Simulation summary

| compound | symmetry | theory | remark | mean electron effective mass [electron masses] |
|---|---|---|---|---|
| RbLiS | P4/nmm | GLLB-SC | - | 0.38 |
| InMnVF6 | P312 | LDA+U | doubtful | 8.80 |
| RbBaSb | P63/mmc | DFT-r2SCAN | doubtful: the gap is so narrow that the bands may be inverted | 0.24 |
| hafnium germanate | Pmn2$_1$ | DFT-r2SCAN | - | 0.42 |
| Ba3STe2 | P-3m1 | optB88-vdW | - | 0.36 |
| Ba$_3$Ga$_4$O$_9$ | R$\bar{3}$m | DFT-r2SCAN | - | 0.25 |
| CsCl$_3$ | R$\bar{3}$m | DFT (LDA) | - | 1.39 |
| SnPb$_5$O$_8$ | P$\bar{1}$ | rVV10 | doubtful | 1.24 |
| Li$_2$TaBiO$_6$ | R3 | DFT-PBEsol | - | 0.75 |
| Rb$_2$ZrClI$_3$Br$_2$ | Cm | DFT-PBEsol | doubtful | 1.25 |
| K2NaOBr | P4/mmm | GAM | - | 0.35 |
| Fr$_2$Rb$_6$Te$_3$Se | Fmm2 | DFT-PBEsol | - | 0.29 |
| Cs$_5$AgBr$_4$ | I4/mmm | PBEsol+D3(BJ) | - | 0.38 |
| HgAlTeBr | P3m1 | mTASK | - | 0.32 |
| Cs$_3$RbAu$_2$Sb$_2$ | Pm | vdW-DF-cx | doubtful | 0.58 |
| KTl$_2$InF$_4$ | Pm | MS0 | - | 0.61 |
| AsTeCl | P6$_3$mc | GAM | - | 0.21 |
| H$_2$InCl$_5$ | P1 | DFT (LDA) | - | 0.68 |
| AgPbAlTe3 | Cm | DFT-r2SCAN | doubtful | 0.29 |
| CsRbHfCl$_2$I$_4$ | Cm | DFT-HSE06 | doubtful | 1.48 |
| LaTaN$_2$O | Pmc2$_1$ | HLE17 | doubtful | 1.03 |
| Mg$_2$BrI$_3$ | Pm | r2SCAN+D3(BJ) | - | 0.56 |
| ScIn$_2$N$_3$ | Immm | DFT-HSE06 | - | 0.16 |
| Pb$_2$Hg$_4$Se$_3$S$_3$ | P1 | DFT-r2SCAN | - | 0.44 |